{"compound": "SmCuW2O8(100) surface", "space_group": "P-1", "method": "DFT (r2SCAN)", "remark": "4f levels left out", "ionization energy [eV]": 5.01}
{"compound": "ordered LiSn0.5Si0.5S2(101) surface", "space_group": "I-42m", "method": "r2SCAN+rVV10", "ionization energy [eV]": 5.39}